Calculations on Gd2AuSn4 (P-4m2) (-2.4% uniaxial strain along [100]) with DFT-PBEsol yield a DOS within ~0.2 eV of E_F of 0.516 states/eV per atom, a spin polarization near the Fermi level of -19.77 %, a maximum local spin moment of 6.796 μB, an elastic strain energy of 2.671 meV atom⁻¹ and a uniaxial tensile stress (negative in compression) of -1.332 GPa.